Crystal & Space group & Case & Functional & Remark & Result \\
\hline
amorphous phase of In-Ga-Zn-O with 2:3:1 cation stoichiometry & - & O atom (bonded to 1 In, 1 Ga and 1 Zn; 2.51 Å from the defect) at an O vacancy holding one H (charge -1; as H on metal; the missing O was bonded to 1 In, 1 Ga and 1 Zn; nearest metals In at 1.8 Å, Zn at 2.1 Å, Ga at 2.3 Å, In at 3.2 Å and In at 3.3 Å) & LAK on r2SCAN geometries & such values missed their lab check; a learned potential made the glass; it may ionize in a larger cell; metals trap two of the electrons, and in HSE06 such forms are almost never as stable as charge +1; includes a lasting rearrangement of the glass; the sign means little, as η is near 1 & ¹⁷O C_Q -3.14 MHz \\
[GeCl(OH)(H2O)2] (solvent: water) & - & disphenoidal, singlet & B3LYP-D4/C-PCM with no outer waters & - & Ge–Cl bond distance 2.332 Å; Ge–OH distance 1.861 Å; shortest Ge–O(water) distance 2.485 Å; maximum Ge–O(water) bond length 2.494 Å \\
clean Cu(111) surface & - & Sb atom (in H2Sb; bonded to 2 H, and to 3 Cu of the surface) of reacted SbH3 (split into H2Sb (on Cu) and H (on Cu)), surface concentration Γ = 1.14 nm⁻² & RPBE ΔSCF on r2SCAN+rVV10 geometries & not checked against measurements; other products may be lower & shift in Sb 3d5/2 core ionisation energy (binding energy plus adsorbate-free surface work function) relative to antimony attached to 3 H in SbH3 gas -2.73 eV \\
4H-silicon carbide & P63mc, No. 186 & Al–Be defect pair (Al_Si–Be_Si), 4H polytype, charge 0, spin 1/2, on the hexagonal site of Si and the quasi-cubic site of Si, about Cs symmetry, nucleus: Si with 4 C at 1.87 to 1.90 Å, 1.87 Å from the atom with the most spin, mean of 2 alike, the higher in isotropic coupling's size of 2 such & DD-PBE0 on HSE06 geometries & the ground state is unsure; may be spin-contaminated; the isotropic part lacks core polarization & isotropic hyperfine interaction with the ²⁹Si nucleus 15.2 MHz; A_dip(²⁹Si) (A∥ = A_iso + 2A_dip) 0.39 MHz \\
Cd-substituted AlAs (F-43m, 3.12% Cd occupancy on the Al site, 6.8×10²⁰ cm⁻³) & - & neutral dopants on a regular lattice, r2SCAN cell of the dopant-free crystal, SOC off & TASK on r2SCAN geometries & not checked against measurements & dopant-induced energy shift of the lowest-lying state split from the valence-band edge -0.413 eV; spectral weight of the lowest VBM-derived level 17 %; shift caused by doping in the second lowest of the levels split from the top of the valence band 0.157 eV; spectral weight w of the second-lowest-lying state split from the VB edge 81 % \\
hafnium monosilicide (HfSi) & Pnma, No. 62 & C–vacancy defect pair (C_i–V_Hf) & GGA-PBEsol & not checked against measurements & formation energy relative to the most stable C site in the extreme Hf-rich limit, where a native defect has zero formation energy 6.29 eV; formation energy relative to the most stable C site in the extreme Si-rich limit, where a native defect has zero formation energy 0.43 eV; formation energy above that of the most favorable C site, for chemical potentials at the middle of their allowed range 2.51 eV \\
hafnium silicate (HfSiO4) & I41/amd, No. 141 & La–vacancy defect pair (La_Hf–V_O), charge -1, atom: Hf with 7 O at 2.07 to 2.26 Å, 2.3 Å from the defect & r²SCAN & the vacancy's electrons may be shared out unevenly & Hf Bader charge q (ground state) 2.63 e; Δq_Bader(Hf) relative to the pristine bulk -0.11 e \\
germanium (Ge) & - & Al–O defect pair (Al_Ge–O_i), at the measured lattice, charge -1, Cs symmetry, local vibrational mode: the 2nd highest of 4 & GGA-PBEsol & - & harmonic mode frequency ω (64-site supercell, Brillouin zone sampled at one point) 515 cm-1 \\
H transfer from adsorbed CH3CH(CH3)OH to the surface, leaving adsorbed CH3CH(CH3)O, on Rh(111) already bearing 1.9 MeCp ligands per square nanometer & - & simulation cell of 1.57 nm² in the surface plane & optB88-vdW//rev-vdW-DF2 & the same calculation in rev-vdW-DF2 missed its lab check on clean surfaces' barriers; it binds differently on the clean surface; the clean surface's cell may differ in width & coverage-induced shift of the transition-state energy from its clean-surface value, both relative to the gas phase -0.14 eV \\
amorphous indium zinc oxide with an atomic In:Zn ratio of 1:1 & - & O atom (bonded to 3 In at 2.01 to 2.10 Å), sample 7, generated by quenching, no defect introduced & r2SCAN with semicore states & such values missed their lab check; a learned potential made the glass & ¹⁷O C_Q 5.78 MHz \\
N2H4/Ru(10-15) with 1.8 EtCp nm⁻² preadsorbed & - & simulation cell of 1.69 nm² in the surface plane & r2SCAN+rVV10//rev-vdW-DF2 & the same calculation in rev-vdW-DF2 missed its lab check on clean surfaces & E_ads (negative if bound) -1.58 eV \\
amorphous phase of In-Ga-Zn-O with 10:1:1 cation stoichiometry & - & In atom (neighbours O at 2.08, 2.14, 2.24 and 2.28 Å; H at 1.87 Å; nearest metal In at 3.12 Å; 1.87 Å from the defect) at an O vacancy holding one H (charge +1; as H on metal; the missing O was bonded to 3 In and 1 Zn; nearest metals In at 2.2 Å, In at 2.3 Å, Zn at 2.7 Å, In at 2.7 Å and Zn at 3.6 Å) & r²SCAN & not checked against measurements; a learned potential made the glass; without the cell's charged background, about 0.2 eV higher per unit of positive charge; with the core hole its sign may differ & initial-state In 1s core-level binding energy shift relative to the In average in the defect-free film 0.84 eV; initial-state In 1s core-level binding energy shift relative to the same atom in the defect-free structure 0.18 eV \\
(10-10) LaCl3 & - & ligand transfer Cl* + Al(CH3)3 → CH3* + AlCl(CH3)2, which hands CH3 to a top La atom (originally bonded to 8 Cl), lateral cell area of 1.96 nm² & rev-vdW-DF2//r2SCAN+rVV10 & r2SCAN+rVV10 missed its lab check on barriers; a lower path may exist & activation energy from the adsorbed state 1.41 eV; relative energy of the transition state, with the separated reactants as zero 0.59 eV; reverse activation barrier relative to the adsorbed products 0.07 eV; maximum energy climb along the path through desorption, from any state to a later one 1.81 eV \\
HF-induced splitting of Si(OH)3-Ge(SiH3)3 (SiGe model cluster) at its Si–Ge bond under aqueous conditions & - & microsolvated by 3 extra waters, 1 mol/L etchant, associative route & ωB97M-V/SMD//B3LYP-D4 & this method missed its lab check & G(product complex) − G(separated reactants) at 25 °C -90.2 kJ/mol \\
interstitial Cl in amorphous In-Ga-Zn oxide (In:Ga:Zn = 5:1:6) & - & mean over sites, Fermi level at the conduction band minimum, against ½Cl2 & HSE06 (relaxed in HSE06) & a learned potential made the glass; not checked against measurements & defect formation energy, q = -1 -0.57 eV \\
clean TiN(100) after replacing N with 3 Cl at 2.8 nm⁻² & - & recoil ejection of TiCl2 from the surface, whole-group outward normal kick of TiCl2 (shared ligands counted), surface bonds 3 Ti-N + 5 Cl-Ti, Ti depth 2.69 Å below the highest atom, 0.71 nm² cell at 0 K & r2SCAN molecular dynamics & not checked against measurements; it passes close to another atom; a weaker kick sends it skimming sideways, and might free it in the end; the threshold for a recoil of one of its atoms alone could be quite different & threshold energy for recoil ejection 10.9 eV; recoil threshold in units of the frozen-atom removal energy 1.20 \\